| crystal | space group | lab value | theory | remark | magnetic moment per atom [μ_B/atom] |
|---|---|---|---|---|---|
| yttrium indium selenide (Y3InSe6) | Cmc21 | - | r2SCAN+rVV10 | - | 0.00 |
| Zn2InGaAs2Te2 | Pm | - | r2SCAN+rVV10 | - | 0.00 |
| potassium aluminum phosphide (KAlP2) | P212121 | - | HSE06 | - | 0.00 |
| manganese cobalt silicide (Mn4Co5Si4) | P-43m | - | r2SCAN | - | 0.65 |
| (NO2)8(PClF5)(PF6)7 | Amm2 | - | HSE06+D3 | - | 0.00 |
| CsLiNi12Sb2O18 | P-1 | - | r2SCAN+U | - | 0.00 |
| GaSiAsS | R3m | - | HSE06+D3 | - | 0.00 |
| LiAgZn2Si2O6(OH)2 | P1 | - | r2SCAN+D4 | - | 0.00 |
| MnAuS2 | R-3m | - | r2SCAN | the magnetic order is undecided | 1.00 |
| alpha-quartz silicon dioxide | - | - | r2SCAN | - | 0.00 |
| HgAl2SiO6 | P21/c | - | r2SCAN | - | 0.00 |
| iron platinum (FePt) | I41/amd | FePt (L1_0, P4/mmm): saturation moment per atom = 1.7 μB (approximate value, magnetometry) | r2SCAN | - | 1.80 |
| copper vanadium oxide (CuVO4) | C2/c | - | r2SCAN+U | - | 0.00 |
| AcZrO2N | Pc | - | r2SCAN | - | 0.00 |
| IrAl3 intermetallic | P63/mmc | - | r2SCAN | - | 0.00 |
| iron aluminum antimonide (Fe6AlSb3) | P63/m | - | r2SCAN | - | 1.62 |